hexagonal PtCo3Ge2 in P-6m2
functional: LAK
near-Fermi-level density of states (DOS, window half-width ≈ 0.2 eV): 0.657 states/eV per atom
spin polarization near the Fermi level: -58.78 %
largest atomic spin magnetic moment: 1.727 Bohr magnetons

cubic Ba2HfNbO6 in Fm-3m, under biaxial strain of +3% in the (111) plane
functional: DFT-HSE06
near-Fermi-level density of states (DOS, window half-width ≈ 0.2 eV): 0.199 states/eV per atom

hexagonal Mn4NiC2As in P-6m2, under biaxial strain of -0.8% in the (11-20) plane
functional: DFT-PBEsol
near-Fermi-level density of states (DOS, window half-width ≈ 0.2 eV): 0.738 states/eV per atom
spin polarization near the Fermi level: -7.81 %
largest atomic spin magnetic moment: 2.036 Bohr magnetons
E_strain: 1.482 meV/atom
average in-plane normal stress (+ tensile, − compressive): -2.746 GPa

tetragonal La2RhIn4Pb2 in I4/mmm, lattice parameters set to La2RhIn4Ge2 values
functional: DFT-r2SCAN
near-Fermi-level density of states (DOS, window half-width ≈ 0.2 eV): 0.341 states/eV per atom
G_VRH: 39.33 GPa
aggregate Young's modulus Y (VRH): 104.7 GPa
C11: 167.7 GPa
C12: 75.21 GPa
C13: 63.57 GPa

monoclinic Mo2As3 in C2/m, under biaxial strain of +1.6% in the (001) plane
functional: DFT-r2SCAN
near-Fermi-level density of states (DOS, window half-width ≈ 0.2 eV): 0.392 states/eV per atom
E_strain: 6.613 meV/atom
average in-plane normal stress (+ tensile, − compressive): 3.598 GPa

hexagonal C40 TiSi2, under biaxial strain of -1% in the (10-10) plane
functional: MS-B86bl
near-Fermi-level density of states (DOS, window half-width ≈ 0.2 eV): 0.376 states/eV per atom

trigonal MoCr3Al2C2 in P3m1, under biaxial strain of +0.5% in the (10-10) plane
functional: HSEsol
near-Fermi-level density of states (DOS, window half-width ≈ 0.2 eV): 0.338 states/eV per atom
E_strain: 0.804 meV/atom
average in-plane normal stress (+ tensile, − compressive): 2.441 GPa

famatinite Cu3SbS4 in I-42m, +1.6% uniaxial strain along [110]
functional: DFT (LDA)
near-Fermi-level density of states (DOS, window half-width ≈ 0.2 eV): 0.214 states/eV per atom

tetragonal ZrPd5Ga in P4/mmm, +1% [001] uniaxial strain
functional: AM05
near-Fermi-level density of states (DOS, window half-width ≈ 0.2 eV): 0.182 states/eV per atom

tetragonal Pt5Cu in P4/mmm
functional: EV93
near-Fermi-level density of states (DOS, window half-width ≈ 0.2 eV): 1.556 states/eV per atom

BaRh3Zn2 in P6/mmm
functional: DFT-r2SCAN
remark: doubtful: the average over energy may be far from the value at the Fermi level itself, and can even change the other way
near-Fermi-level density of states (DOS, window half-width ≈ 0.2 eV): 0.965 states/eV per atom

cubic SiSe2 in Fd-3m
functional: r2SCAN+D3(BJ)
near-Fermi-level density of states (DOS, window half-width ≈ 0.2 eV): 0.813 states/eV per atom

cubic BaSmPt4 in F-43m
functional: optPBE-vdW
near-Fermi-level density of states (DOS, window half-width ≈ 0.2 eV): 3.263 states/eV per atom
spin polarization near the Fermi level: 80.79 %
largest atomic spin magnetic moment: 5.491 Bohr magnetons

tetragonal NdNiO2 in P4/mmm
functional: DFT-r2SCAN
near-Fermi-level density of states (DOS, window half-width ≈ 0.2 eV): 1.294 states/eV per atom
mean Fermi speed: 0.604 10⁵ m/s
spin polarization near the Fermi level: 98.78 %
largest atomic spin magnetic moment: 2.895 Bohr magnetons

tetragonal Sc3Ni2Zn in P4/mmm
functional: DFT (LDA)
near-Fermi-level density of states (DOS, window half-width ≈ 0.2 eV): 0.661 states/eV per atom

hexagonal VTe2 in P63mc
functional: MS-PBEl
near-Fermi-level density of states (DOS, window half-width ≈ 0.2 eV): 0.589 states/eV per atom
spin polarization near the Fermi level: 70.16 %
largest atomic spin magnetic moment: 1.562 Bohr magnetons

cubic Sr2FeCrSe6 in Fm-3m, 8 GPa
functional: DFT-PBEsol
near-Fermi-level density of states (DOS, window half-width ≈ 0.2 eV): 0.864 states/eV per atom
spin polarization near the Fermi level: 11.52 %
largest atomic spin magnetic moment: 2.548 Bohr magnetons

orthorhombic V3RhPt4 in Amm2, 4 GPa
functional: vdW-DF-cx
near-Fermi-level density of states (DOS, window half-width ≈ 0.2 eV): 1.018 states/eV per atom

tetragonal Ru4CuGa5 in P4/mmm
functional: DFT-r2SCAN
near-Fermi-level density of states (DOS, window half-width ≈ 0.2 eV): 0.575 states/eV per atom
G_VRH: 86.76 GPa
aggregate Young's modulus Y (VRH): 227.3 GPa
C11: 291.3 GPa
C12: 158.9 GPa
C13: 146.3 GPa

orthorhombic NiCuAl2 in Imm2
functional: MS-B86bl
near-Fermi-level density of states (DOS, window half-width ≈ 0.2 eV): 0.388 states/eV per atom
mean Fermi speed: 6.592 10⁵ m/s

tetragonal AgZnTe2 in I-42d, -1.5% [110] uniaxial strain
functional: DFT-PBEsol
near-Fermi-level density of states (DOS, window half-width ≈ 0.2 eV): 0.626 states/eV per atom
E_strain: 0.443 meV/atom
stress along the uniaxial loading direction (positive for tension): -0.347 GPa

ScAs in P63/mmc
functional: DFT-r2SCAN
near-Fermi-level density of states (DOS, window half-width ≈ 0.2 eV): 0.138 states/eV per atom
G_VRH: 61.38 GPa
aggregate Young's modulus Y (VRH): 150.2 GPa
C11: 153.6 GPa
C12: 53.68 GPa
C13: 50.45 GPa

monoclinic SrZn2YTe4 in P2/m
functional: DFT-HSE06
near-Fermi-level density of states (DOS, window half-width ≈ 0.2 eV): 0.388 states/eV per atom
G_VRH: 12.20 GPa
aggregate Young's modulus Y (VRH): 32.97 GPa
polycrystalline Poisson's ratio ν (Hill average): 0.352
polycrystalline longitudinal sound velocity: 3.059 km/s
polycrystalline transverse sound velocity: 1.464 km/s

monoclinic Ga2Sc2Se3Te3 in P2/m
functional: rVV10
near-Fermi-level density of states (DOS, window half-width ≈ 0.2 eV): 0.249 states/eV per atom
G_VRH: 17.43 GPa
aggregate Young's modulus Y (VRH): 44.55 GPa
polycrystalline Poisson's ratio ν (Hill average): 0.278